Simulation summary

[RPBE on r2SCAN geometries] an extra Nb atom in amorphous W2N, relaxed from the largest voids, mean over sites (remark: the same calculation in r2SCAN missed its lab check; a learned potential made the glass; other atoms move most in some hops; the glass settled further at some sites; single hops understate the barrier to diffusion): smallest single-jump activation barrier = 1.45 eV, insertion energy at the transition state of the easiest hop, with respect to bulk Nb = 1.09 eV
[DFT (r2SCAN)] an extra In atom in amorphous Ta2N, relaxed from the largest voids, mean over sites (remark: this method missed its lab check; a learned potential made the glass; other atoms move most in some hops; single hops understate the barrier to diffusion): smallest single-jump activation barrier = 1.95 eV, insertion energy at the transition state of the easiest hop, with respect to bulk In = 3.33 eV
[DFT (r2SCAN)] interstitial Au in amorphous Ta50C25N25, relaxed from the largest voids, mean over sites (remark: this method missed its lab check; a learned potential made the glass; other atoms move most in some hops; single hops understate the barrier to diffusion): smallest single-jump activation barrier = 2.12 eV, insertion energy at the transition state of the easiest hop, with respect to bulk Au = 3.65 eV
[RPBE on r2SCAN geometries] interstitial Si in amorphous Ta2N, relaxed from the largest voids, mean over sites (remark: the same calculation in r2SCAN missed its lab check; a learned potential made the glass; the glass settled further at some sites; single hops understate the barrier to diffusion): smallest single-jump activation barrier = 1.96 eV, insertion energy at the transition state of the easiest hop, with respect to bulk Si = 1.60 eV
[PBEsol on r2SCAN geometries] interstitial Cu in amorphous Ru72B28, relaxed from the largest voids, mean over sites (remark: the same calculation in r2SCAN missed its lab check; a learned potential made the glass; single hops understate the barrier to diffusion): smallest single-jump activation barrier = 1.82 eV
[PBEsol on r2SCAN geometries] interstitial B in amorphous Ta2N, relaxed from the largest voids, mean over sites (remark: the same calculation in r2SCAN missed its lab check; a learned potential made the glass; some hops end in hardly any well; the glass settled further at some sites; single hops understate the barrier to diffusion): smallest single-jump activation barrier = 1.24 eV, insertion energy at the transition state of the easiest hop, with respect to bulk B = 0.66 eV
[DFT (r2SCAN)] an extra Ge atom in amorphous Ta4N5, relaxed from the largest voids, mean over sites (remark: this method missed its lab check; a learned potential made the glass; other atoms move most in some hops; the glass settled further at some sites; some hops end in hardly any well; single hops understate the barrier to diffusion): smallest single-jump activation barrier = 2.27 eV, insertion energy at the transition state of the easiest hop, with respect to bulk Ge = 3.38 eV
[RPBE on r2SCAN geometries] interstitial Mo in amorphous W4N, relaxed from the largest voids, mean over sites (remark: the same calculation in r2SCAN missed its lab check; a learned potential made the glass; other atoms move most in some hops; single hops understate the barrier to diffusion): smallest single-jump activation barrier = 1.54 eV, insertion energy at the transition state of the easiest hop, with respect to bulk Mo = 2.39 eV
[DFT (r2SCAN)] an extra W atom in amorphous Ta36Si14N50, relaxed from the largest voids, mean over sites (remark: this method missed its lab check; a learned potential made the glass; the glass settled further at some sites; a lower path may be missing; single hops understate the barrier to diffusion): smallest single-jump activation barrier = 2.04 eV, insertion energy at the transition state of the easiest hop, with respect to bulk W = 3.37 eV
[PBEsol on r2SCAN geometries] an extra Cu atom in amorphous Ti47N33O20, relaxed from the largest voids, mean over sites (remark: the same calculation in r2SCAN missed its lab check; a learned potential made the glass; the glass settled further at some sites; single hops understate the barrier to diffusion): smallest single-jump activation barrier = 0.77 eV, insertion energy at the transition state of the easiest hop, with respect to bulk Cu = 2.17 eV
[RPBE on r2SCAN geometries] an extra In atom in amorphous W2N, relaxed from the largest voids, mean over sites (remark: the same calculation in r2SCAN missed its lab check; a learned potential made the glass; other atoms move most in some hops; the glass settled further at some sites; single hops understate the barrier to diffusion): smallest single-jump activation barrier = 2.53 eV, insertion energy at the transition state of the easiest hop, with respect to bulk In = 3.93 eV
[DFT (r2SCAN)] interstitial Ru in amorphous TaN, relaxed from the largest voids, mean over sites (remark: this method missed its lab check; a learned potential made the glass; some hops end in hardly any well; single hops understate the barrier to diffusion): smallest single-jump activation barrier = 1.61 eV, insertion energy at the transition state of the easiest hop, with respect to bulk Ru = 2.39 eV
[RPBE on r2SCAN geometries] interstitial Ti in amorphous TaC, relaxed from the largest voids, mean over sites (remark: the same calculation in r2SCAN missed its lab check; a learned potential made the glass; the glass settled further at some sites; other atoms move most in some hops; single hops understate the barrier to diffusion): smallest single-jump activation barrier = 2.18 eV, insertion energy at the transition state of the easiest hop, with respect to bulk Ti = 0.17 eV
[DFT (r2SCAN)] interstitial W in amorphous Ta50C25N25, relaxed from the largest voids, mean over sites (remark: this method missed its lab check; a learned potential made the glass; the glass settled further at some sites; single hops understate the barrier to diffusion): smallest single-jump activation barrier = 2.39 eV, insertion energy at the transition state of the easiest hop, with respect to bulk W = 3.24 eV
[DFT (r2SCAN)] interstitial Zn in amorphous W2N, relaxed from the largest voids, mean over sites (remark: this method missed its lab check; a learned potential made the glass; single hops understate the barrier to diffusion): smallest single-jump activation barrier = 1.41 eV, insertion energy at the transition state of the easiest hop, with respect to bulk Zn = 1.88 eV
[RPBE on r2SCAN geometries] interstitial W in amorphous Ru70Ta30, relaxed from the largest voids, mean over sites (remark: the same calculation in r2SCAN missed its lab check; a learned potential made the glass; some hops end in hardly any well; single hops understate the barrier to diffusion): smallest single-jump activation barrier = 1.86 eV
[RPBE on r2SCAN geometries] interstitial P in amorphous Ta4N5, relaxed from the largest voids, mean over sites (remark: the same calculation in r2SCAN missed its lab check; a learned potential made the glass; some hops don't start from their lowest state; some hops end in hardly any well; single hops understate the barrier to diffusion): smallest single-jump activation barrier = 1.91 eV, insertion energy at the transition state of the easiest hop, with respect to bulk P = 1.81 eV
[PBEsol on r2SCAN geometries] interstitial W in amorphous Ta4N5, relaxed from the largest voids, mean over sites (remark: the same calculation in r2SCAN missed its lab check; a learned potential made the glass; the glass settled further at some sites; single hops understate the barrier to diffusion): smallest single-jump activation barrier = 1.85 eV, insertion energy at the transition state of the easiest hop, with respect to bulk W = 2.71 eV
[PBEsol on r2SCAN geometries] interstitial Rh in amorphous Ru37Ta37N26, relaxed from the largest voids, mean over sites (remark: the same calculation in r2SCAN missed its lab check; a learned potential made the glass; some hops end in hardly any well; single hops understate the barrier to diffusion): smallest single-jump activation barrier = 1.32 eV, insertion energy at the transition state of the easiest hop, with respect to bulk Rh = 1.92 eV
[RPBE on r2SCAN geometries] an extra Ru atom in amorphous Ru70Ta30, relaxed from the largest voids, mean over sites (remark: the same calculation in r2SCAN missed its lab check; a learned potential made the glass; other atoms move most in some hops; single hops understate the barrier to diffusion): smallest single-jump activation barrier = 1.67 eV
[PBEsol on r2SCAN geometries] interstitial Mo in amorphous Ta75Si25, relaxed from the largest voids, mean over sites (remark: the same calculation in r2SCAN missed its lab check; a learned potential made the glass; single hops understate the barrier to diffusion): smallest single-jump activation barrier = 1.26 eV, insertion energy at the transition state of the easiest hop, with respect to bulk Mo = 2.37 eV
[RPBE on r2SCAN geometries] an extra Sn atom in amorphous Ta4N5, relaxed from the largest voids, mean over sites (remark: the same calculation in r2SCAN missed its lab check; a learned potential made the glass; other atoms move most in some hops; the glass settled further at some sites; single hops understate the barrier to diffusion): smallest single-jump activation barrier = 1.89 eV, insertion energy at the transition state of the easiest hop, with respect to bulk Sn = 3.98 eV
[RPBE on r2SCAN geometries] an extra Ir atom in amorphous Ti47N33O20, relaxed from the largest voids, mean over sites (remark: the same calculation in r2SCAN missed its lab check; a learned potential made the glass; other atoms move most in some hops; single hops understate the barrier to diffusion): smallest single-jump activation barrier = 1.65 eV, insertion energy at the transition state of the easiest hop, with respect to bulk Ir = 3.22 eV
[DFT (r2SCAN)] interstitial W in amorphous Cu50Ta50, relaxed from the largest voids, mean over sites (remark: this method missed its lab check; a learned potential made the glass; single hops understate the barrier to diffusion): smallest single-jump activation barrier = 1.34 eV